First-principles data

Crystal; System; Functional; Remark; Result
Si(111), with one H on each top Si atom; etch step (*Si)3Si• + CH2F2(g) → (*Si)3SiF + CH2F(g) (the dangling bond taking F from CH2F2), 1.15 nm² cell; r2SCAN+rVV10; "this method missed its lab check on barriers; semilocal DFT tends to lower or remove radicals' barriers"; "activation barrier (from the adsorbed state) 0.97 eV; transition-state energy (relative to the separated reactants) 0.79 eV; reverse barrier (from the adsorbed products) 1.60 eV; overall barrier (largest rise from any state to a later one, desorption included) 0.97 eV"
methylated amorphous SiO2 (a model of SiOCH), with 2.8 Si-CH3 and 1.4 OH per nm²; reaction O-H* + Ru(tmm)(CO)3 → O-Ru(CO)3(tmm·H)* (Ru(tmm)(CO)3 = tricarbonyl(trimethylenemethane)ruthenium), 1.45 nm² cell; ωB97M-V//r2SCAN+rVV10; "r2SCAN+rVV10 missed its lab check on barriers; one patch of a glass that a learned potential made; the saddle may be that of another motion; the slab may have a lower form"; "activation barrier (from the adsorbed state) 1.27 eV; transition-state energy (relative to the separated reactants) 0.63 eV"